indium zinc oxide (amorphous, 5 In per 1 Zn), 9 O atoms (those within 4 Å of the defect) at an O vacancy (charge 0; the missing O was bonded to 3 In and 1 Zn; nearest metals In at 2.1 Å, Zn at 2.1 Å, In at 2.1 Å, In at 2.4 Å and In at 3.8 Å) | r2SCAN meta-GGA (remark: not checked against measurements; a learned potential made the glass; it may ionize in a larger cell) | mean initial-state O 1s binding-energy shift (relative to the same atoms without the defect): 0.22 eV